Hf2Ti2SnS10 (C2/m, monoclinic)
functional: HSE12s
remark: doubtful
conduction-band effective mass: 0.65 m_0